Simulation summary

According to HSE, LiAlO2 (C2/c) has a magnetization M of 0.00 μB per atom.
According to r²SCAN, Li4Ag5CuCd4In8Ga2S24 (P-4) has a shear modulus of 17 GPa and an E-modulus of 47 GPa.
At the r²SCAN level, CeZr₂N₄ (Pnma) shows a bulk modulus B of 177 GPa.
At the HSE level, InAlO₃ (Pnma) shows a calculated band gap of 4.40 eV.